Computed values

compound	system	method	remark	quadrupole coupling C_Q of ¹¹⁵In [MHz]
InGaZnO4 with an amorphous structure	In atom (bonded to 6 O at 2.11 to 2.32 Å), quenched structure 3, no defects	LAK on r2SCAN geometries	such values missed their lab check, which had only other elements; a learned potential made the glass	-177